We ran RPBE on Au grain-boundary diffusion in fcc Cu along the Σ5 (310)[001] symmetric tilt boundary (remark: the same calculation in r2SCAN missed its lab check) and found that its energy of substitutional Au above the most favourable Au configuration there is 0.00 eV, its excess energy of the Au_Cu–V_Cu defect complex over the most favorable Au state there is 0.55 eV and its relative energy of the Au interstitial or interstitialcy, referenced to the most stable Au state there is 0.26 eV.